Calculations on a freestanding 3.04-nm-thick (110)-oriented thin film of Ta (Im$\bar{3}$m) (thickness of 13 atomic planes) with PBEsol on rescaled r2SCAN geometries (remark: this method missed its lab check on elements' work functions) yield a Φ of 4.83 eV.
With rev-vdW-DF2, we obtain for an adlayer of N(CH3)2 on W(110) (1.14 nm² cell) (remark: lies above a mixture of thinner and denser layers in rev-vdW-DF2) a surface work function at 4.4 adsorbates/nm² of 3.09 eV and a mean Bader charge per adsorbate at 4.4 per nm² of -0.58 e.
With rev-vdW-DF2, we obtain for an adlayer of CH3 on Si-terminated hexagonal MoSi2(10-11) (1.07 nm² cell) (remark: the surface itself rearranges) a surface work function at 8.4 adsorbates/nm² of 3.87 eV, a mean Bader charge per adsorbate at 8.4 per nm² of -0.65 e, a surface work function at 9.4 adsorbates/nm² of 3.79 eV, a mean Bader charge per adsorbate at 9.4 per nm² of -0.65 e, a surface work function at 11.2 adsorbates/nm² of 3.68 eV and a mean Bader charge per adsorbate at 11.2 per nm² of -0.67 e.
With rev-vdW-DF2, we obtain for an adlayer of CN on Al/Ni-terminated NiAl(110) (0.94 nm² cell) (remark: may be far too high, as forms that rebuild the surface were set aside) a surface work function at 12.8 adsorbates/nm² of 8.26 eV and a mean Bader charge per adsorbate at 12.8 per nm² of -0.84 e.